formula, symmetry, case, functional, remark, result
boron nitride, P-6m2, "+3% strain along the [11-20] axis, no transverse cell relaxation", rev-vdW-DF2, -, mean distance to the nearest neighbour 1.457 Å; shortest distance from B to its first shell of neighbours 1.457 Å; longest distance from B to its first shell of neighbours 1.479 Å
Al4C5HfZr, R3m, "-3% (11-20) biaxial strain, out-of-plane dimension fixed", PBE, -, mean distance to the nearest neighbour 2.039 Å; shortest distance from C to its first shell of neighbours 1.897 Å; longest distance from C to its first shell of neighbours 2.355 Å
Ti2Ru4RhAl3, P4mm, "-2.25% biaxial strain in the (110) plane, other dimensions held", PBEsol, -, mean distance to the nearest neighbour 2.528 Å; shortest distance from Rh to its first shell of neighbours 2.565 Å; longest distance from Rh to its first shell of neighbours 2.983 Å
mackinawite (iron(II) sulfide), -, fixed FeSe cell, rVV10, doubtful, mean distance to the nearest neighbour 2.202 Å; mean distance from the S site to its 4 nearest neighbours 2.202 Å
Al2GaInO6, R3, "[1-100], [0001] shear strain component = +1.5%", r²SCAN, -, mean distance to the nearest neighbour 1.918 Å; shortest distance from Al to its first shell of neighbours 1.878 Å; longest distance from Al to its first shell of neighbours 2.020 Å
coloradoite (mercury telluride), -, fixed CdTe cell, PBEsol, -, mean distance to the nearest neighbour 2.802 Å; mean distance from the Hg site to its 4 nearest neighbours 2.802 Å
ordered Ga1.5Al0.5O3, Cm, "+1.5% strain along the [001] axis, no transverse cell relaxation", PBE, -, mean distance to the nearest neighbour 1.886 Å; shortest distance from O to its first shell of neighbours 1.860 Å; longest distance from O to its first shell of neighbours 2.110 Å
As2BaCo2, I4/mmm, "+4.5% (001) biaxial strain, out-of-plane dimension fixed", PBEsol, -, mean distance to the nearest neighbour 2.552 Å; shortest distance from Co to its first shell of neighbours 2.325 Å; longest distance from Co to its first shell of neighbours 2.325 Å
AsFSr2, P4/mmm, "-3% (001) biaxial strain, out-of-plane dimension fixed", PBEsol, -, mean distance to the nearest neighbour 2.610 Å; shortest distance from As to its first shell of neighbours 3.168 Å; longest distance from As to its first shell of neighbours 3.168 Å
Ag2Li7N3, R-3m, "[1-100], [0001] shear strain component = +3.6%", PBE, -, mean distance to the nearest neighbour 2.058 Å; shortest distance from Ag to its first shell of neighbours 2.098 Å; longest distance from Ag to its first shell of neighbours 2.102 Å
Y2Re4SiGeC2, Amm2, "-3.6% biaxial strain in the (001) plane, other dimensions held", r²SCAN, -, mean distance to the nearest neighbour 2.159 Å; shortest distance from C to its first shell of neighbours 1.908 Å; longest distance from C to its first shell of neighbours 1.917 Å
BLiSe2, P3m1, "+3% (0001) biaxial strain, out-of-plane dimension fixed", LDA, -, mean distance to the nearest neighbour 2.104 Å; shortest distance from Se to its first shell of neighbours 1.899 Å; longest distance from Se to its first shell of neighbours 2.266 Å
Ba6GeO10Si, I-42m, "+1% (110) biaxial strain, out-of-plane dimension fixed", r²SCAN, -, mean distance to the nearest neighbour 2.148 Å; shortest distance from Si to its first shell of neighbours 1.650 Å; longest distance from Si to its first shell of neighbours 1.651 Å
Fe2PtRu, P4/mmm, "+1.6% strain along the [110] axis, no transverse cell relaxation", PBEsol, -, mean distance to the nearest neighbour 2.599 Å; shortest distance from Ru to its first shell of neighbours 2.599 Å; longest distance from Ru to its first shell of neighbours 2.746 Å
Li6SiWTe8, P-42m, "+1.6% biaxial strain in the (001) plane, other dimensions held", PBE, -, mean distance to the nearest neighbour 2.641 Å; shortest distance from Te to its first shell of neighbours 2.550 Å; longest distance from Te to its first shell of neighbours 2.879 Å
LaLi3Mn2, P6/mmm, "+2.4% strain along the [1-100] axis, no transverse cell relaxation", PBEsol, -, mean distance to the nearest neighbour 2.754 Å; shortest distance from La to its first shell of neighbours 3.021 Å; longest distance from La to its first shell of neighbours 3.021 Å
FeLa2O6Sc, P4/mmm, fixed La2ScAlO6 cell, LDA, -, mean distance to the nearest neighbour 2.058 Å; mean distance from the Fe site to its 6 nearest neighbours 1.906 Å
niobium dioxide, -, "isolated sheet, biaxial strain ε∥ = +0.5%", PBE, -, mean distance to the nearest neighbour 2.088 Å; height between the outermost atoms 2.348 Å; shortest distance from Nb to its first shell of neighbours 2.088 Å; longest distance from Nb to its first shell of neighbours 2.088 Å
CdI2-type iron(II) bromide, -, "+1% strain along the [11-20] axis, no transverse cell relaxation", rev-vdW-DF2, -, mean distance to the nearest neighbour 2.600 Å; shortest distance from Br to its first shell of neighbours 2.600 Å; longest distance from Br to its first shell of neighbours 2.610 Å
NbSbO5, Cc, "-2.4% biaxial strain in the (001) plane, other dimensions held", PBE, -, mean distance to the nearest neighbour 1.914 Å; shortest distance from Sb to its first shell of neighbours 1.941 Å; longest distance from Sb to its first shell of neighbours 2.051 Å
AuMn, Pm-3m, fixed MnZn cell, PBEsol, -, mean distance to the nearest neighbour 2.547 Å; mean distance from the Au site to its 8 nearest neighbours 2.547 Å
HfSTe, -, "isolated sheet, biaxial strain ε∥ = +1.5%", PBE, -, mean distance to the nearest neighbour 2.696 Å; height between the outermost atoms 3.350 Å; shortest distance from Hf to its first shell of neighbours 2.572 Å; longest distance from Hf to its first shell of neighbours 2.572 Å
zinc-blende ZnS, F-43m, "+2.4% (001) biaxial strain, out-of-plane dimension fixed", PBE, -, mean distance to the nearest neighbour 2.396 Å; shortest distance from Zn to its first shell of neighbours 2.396 Å; longest distance from Zn to its first shell of neighbours 2.396 Å
ordered Ge0.5Si2.5N4, Pm, "+2.4% strain along the [001] axis, no transverse cell relaxation", PBEsol, -, mean distance to the nearest neighbour 1.755 Å; shortest distance from N to its first shell of neighbours 1.738 Å; longest distance from N to its first shell of neighbours 1.846 Å